Crystal & Space group & Case & Functional & Remark & Result \\
\hline
orthorhombic Nd$_{3}$Cu$_{4}$Si$_{4}$ & Immm & - & DFT-r2SCAN & - & formation energy from the elements -0.67 eV per atom \\
CaBe2As2 & P-3m1 & - & DFT-r2SCAN & - & r2SCAN electron-phonon coupling constant λ at a doping of 0.1 holes per atom 0.40; Allen–Dynes log-average phonon frequency (0.1 holes/atom, r2SCAN) 23.9 meV; T$_{c}$ (anisotropic, r2SCAN, 0.1 holes/atom) 1.0 K; r2SCAN T$_{c}$ for p-type doping of 0.1 holes per atom 0.9 K \\
Ba4Hf3O10 & I4/mmm & - & PBE0 & without LO-TO splitting & maximum zone-center phonon frequency (no LO-TO splitting) 716 cm^-1 \\
TlMo6O17 & P-3m1 & - & r2SCAN, for the best-conducting or the mean polarisation & above a zero of ε1 at 1.09 eV that is too damped to count & lowest plasmon energy (best-conducting or mean polarization) 1.97 eV \\
α-BaCu$_{2}$S$_{2}$ & - & - & r2SCAN with the gap of HSE06, with independent particles & - & 193 nm k value of the film 1.19; n$_{film}$(193 nm) 2.22 \\
rhombohedral ordered MgSe$_{0.2}$S$_{0.8}$ & R-3m & - & r2SCAN+rVV10 & - & formation energy from the elements -1.65 eV per atom \\
zavaritskite (bismuth oxide fluoride) & - & gap: HSE06, wavelength: 589, thickness: 500 & r2SCAN with spin-orbit coupling, by independent particles and with the shift to HSE06's gap, at long wavelengths & - & static refractive index (independent-particle approximation with spin-orbit coupling) 2.18; long-wavelength birefringence in the independent-particle approximation with spin-orbit coupling 0.119 \\
NbFeGe & P-62m & - & DFT-r2SCAN & - & atomic volume 14.7 Å^3/atom \\